amorphous phase of In-Ga-Zn-O with 3:1:2 cation stoichiometry, In atom (bonded to 5 O; 3.26 Å from the defect) at interstitial H (charge +1; as a hydroxyl; nearest metals In at 2.6 Å, In at 2.6 Å, In at 2.7 Å, In at 3.1 Å and In at 3.3 Å); DFT-r2SCAN (remark: such values missed their lab check, which had only other elements; a learned potential made the glass; the sign means little, as η is near 1); nuclear quadrupole interaction constant C_Q(¹¹⁵In): -174 MHz; asymmetry parameter of the nuclear quadrupole interaction: 0.98
N_O in a stack of (010)-oriented m-ZrO₂ between (001)-oriented TiN electrodes with an O excess of 5.5 nm⁻², 10.0 Å from the electrode's outer plane at interface 1, in the monoclinic ZrO2, at a site bonded to 3 Zr, 9.2×10¹³ per cm²; LAK (remark: one site in one model; not checked against measurements); E_f at the electrode's EF (N₂ and O₂ molecule references): 4.18 eV
gas-phase reaction WO2F2 + H2 → WO2HF + HF; transition-state theory on PBE0-D3(BJ) (remark: not checked against measurements); log10 k_eff (s⁻¹) per molecule at 100 Pa co-reactant pressure and 200 °C: -10.4; log10 k_eff (s⁻¹) per molecule at 100 Pa co-reactant pressure and 300 °C: -7.9; log10 k_eff (s⁻¹) per molecule at 100 Pa co-reactant pressure and 400 °C: -6.2
RhCl(CO) adsorbed on the Rh (111) facet; RPBE//rev-vdW-DF2 (remark: the same calculation in rev-vdW-DF2 missed its lab check); energy of formation from Rh(s), CH₄(g), H₂O(g), HCl(g) and H₂(g): 1.13 eV
low-density amorphous InGaZnO₄ (5.53 g/cm³), metal with a share of the trapped electrons at an O vacancy (charge 0); LAK on r2SCAN geometries (remark: such values missed their lab check; a learned potential made the glass; some sites may ionize in a larger cell; some sites include a lasting rearrangement of the glass); absolute ⁷¹Ga C_Q (mean of 22 sites where that metal is Ga): 17.4 MHz; ⁷¹Ga nuclear quadrupole coupling constant C_Q (smallest absolute value, 22 sites with Ga in that position): 4.1 MHz; max abs(C_Q) of ⁷¹Ga for 22 sites with Ga as that atom: 28.0 MHz; standard deviation (1σ) of the magnitude of the ⁷¹Ga quadrupolar coupling constant C_Q over 22 sites where that atom is Ga: 6.1 MHz
Cl on O's site in amorphous In-Ga-Zn oxide (In:Ga:Zn = 1:3:6), mean over sites, Fermi level at the conduction band minimum, against ½Cl2 and ½O2; HISS (remark: a learned potential made the glass; not checked against measurements; some of its traps are shallow in r2SCAN, and may ionise in a larger cell); formation energy at charge -1: 2.40 eV
bare Cu(111) surface, reaction [C6H5S]* + HfCl4 → Cl* + [C6H5S]HfCl3 at a full inhibitor layer of benzenethiol (bound by PhSH → C6H5S* + ½ H2; 5.4 per nm²), 1.48 nm² cell; optB88-vdW//r2SCAN+rVV10 (remark: not checked against measurements; a higher saddle may lie on the way; an inhibitor lifts off the surface, over an unknown barrier; from a constrained structure, not a true saddle); saddle-point energy relative to the isolated reactants: 0.47 eV; ΔE‡ (from the adsorbed state): 0.96 eV
the first transition state in the aqueous cleavage of the W-O bond of WO2(OH)-OWO2OH (a cluster model of WO3) by HO2⁻ (keeping its O-O bond), 3 further explicit waters, etchant at 1 mol/L, a path on which the metal first binds the new group; at this point: W-O forms; B3LYP-D4/C-PCM (remark: the vibrations don't confirm a saddle); W–O distance to the leaving group: 1.880 Å; magnitude of the imaginary vibrational frequency: 29 cm^-1; incipient W–O bond length: 3.381 Å; angle θ between the incipient bond and the bond to the leaving group (LG): 72 deg
polar orthorhombic ZrO₂ (space group Pca2_1) with 6.25% of the cations replaced by Y and 6.25% by Nb, (001) film at -2% biaxial strain, one quasi-random Zr28Y2Nb2O64 cell, lowest unconstrained path found for polarization reversal in 32 formula units; DFT (LDA) (remark: not checked against measurements; the path passes a structure below both polar states); activation barrier for ferroelectric switching: 29.7 meV per formula unit
amorphous phase of In-Ga-Zn-O with 1:4:1 cation stoichiometry, O atom (bonded to 1 In and 2 Ga at 1.81 to 2.15 Å), defect-free, quenched sample 1; r2SCAN with semicore states (remark: such values missed their lab check; a learned potential made the glass); ¹⁷O NMR quadrupolar coupling parameter C_Q: 5.11 MHz
amorphous In-Ga-Zn oxide (In:Ga:Zn = 2:1:1), Zn atom (bonded to 4 O at 1.89 to 2.16 Å), defect-free, quenched sample 1; r2SCAN with semicore states (remark: such values missed their lab check; a learned potential made the glass); zinc-67 quadrupolar coupling C_Q: 49.5 MHz
amorphous phase of In-Ga-Zn-O with 4:1:1 cation stoichiometry, In atom (bonded to 6 O at 2.06 to 2.54 Å), defect-free, quenched sample 1; r2SCAN with semicore states (remark: such values missed their lab check, which had only other elements; a learned potential made the glass); nuclear quadrupole interaction constant C_Q(¹¹⁵In): -209 MHz
alpha-SnO, As in an interstitial position; r2SCAN+rVV10 with HSE06 band edges (remark: an unsure finite-size correction; a lower state may be missing; this method missed its lab check); ε(0/-) − Ev: 0.15 eV; Ec − ε(0/-): 0.13 eV
HfBeSi (P63/mmc), r2SCAN structure; PBEsol + Boltzmann transport with a constant relaxation time (remark: the same calculation in r2SCAN missed its lab check on Hall coefficients for a constant mean free path; a component's sign depends on the scattering that is assumed); ordinary RH (B ∥ a, B → 0, 295 K): -5.71 ×10⁻¹⁰ m³/C; 295 K low-field ordinary Hall coefficient (B along c, electrons negative, holes positive): -28.6 ×10⁻¹⁰ m³/C; orientation-averaged normal Hall coefficient at 295 K (low field, negative for n-type conduction): -13.3 ×10⁻¹⁰ m³/C
(2×1) Si(100) with H on every dimer atom, one each, after 1.7 nm⁻² of the H is displaced by I, 1.18 nm² cell; HSE06//r2SCAN+rVV10 (remark: r2SCAN+rVV10 missed its lab check on level shifts); surface-modification-induced change in vacuum level relative to the electrostatic potential at the slab center: 0.38 eV
gas-phase reaction SiBrI3 → SiI3 + Br; optB88-vdW//PBE0-D3(BJ) (remark: not checked against measurements); ΔH_rxn at 298 K: 322.0 kJ/mol